Simulation summary

HSE06 hybrid DFT run on VIrRh2 (P4/mmm) finished: volume = 13.3 Å³ per atom
r2SCAN meta-GGA run on Mg2SnGeAs4 (I-4) finished: electron effective mass = 0.10 electron masses
DFT (PBEsol) run on CsKZrF6 (P312), -1.5% biaxial strain in the (10-10) plane finished: energy relative to the unstrained cell = 0.669 meV/atom, mean in-plane stress, positive in tension = -0.312 GPa
PET-OMAD-S (machine-learned potential) run on Zr3Li3Cu2 (P-62m, no. 189) finished: formation energy = 0.09 eV per atom
r2SCAN meta-GGA run on Na2PbCdCl6 (R3, no. 146) finished: lattice constant a = 6.990 Å, lattice constant c = 18.86 Å, density = 3.610 g/cm³, mean distance to the nearest neighbour = 2.691 Å, mean distance from Na to its 6 nearest neighbours = 2.813 Å
DFT (PBEsol) run on Cu7P (Fm-3m) (remark: without LO-TO splitting) finished: highest zone-center phonon = 266 cm⁻¹
MACE-MPA-0 (machine-learned potential) run on CsSnP (R3m, no. 160) finished: volume = 33.5 Å³ per atom
HSE06 hybrid DFT run on Ti2N2O (I4/mmm) finished: calculated band gap = 1.71 eV
DFT (PBEsol) run on AgCuHgSnS4 (I-4, no. 82), under biaxial strain of +1% in the (100) plane finished: energy relative to the unstrained cell = 0.728 meV/atom, mean in-plane stress, positive in tension = 0.535 GPa
DFT (PBEsol) run on Ta2AgPdAl2 (C2/m, no. 12), cell parameters taken from Ta2CuPdAl2 (remark: without LO-TO splitting) finished: highest zone-center phonon = 520 cm⁻¹
DFT (PBEsol) run on B6P2AsSb3 (P3m1, no. 156) finished: volume = 14.9 Å³ per atom
B3LYP+SOC run on Ge4SSeTe2 (R-3m, no. 166) finished: calculated band gap = 1.16 eV